First-principles data

At the r²SCAN on HSE06 geometries level, Ti on Zr's site next to interstitial O in monoclinic ZrO2 [P21/c] (charge +1, spin 1/2, about C1 symmetry, nucleus: Zr with 8 O at 2.05 to 2.78 Å, 2.78 Å from the atom with the most spin) (remark: the isotropic part lacks core polarization; in a test radical the isotropic part was over 25% off the all-electron value) shows an axial ⁹¹Zr hyperfine coupling b (A∥ = a + 2b) of -1.91 MHz.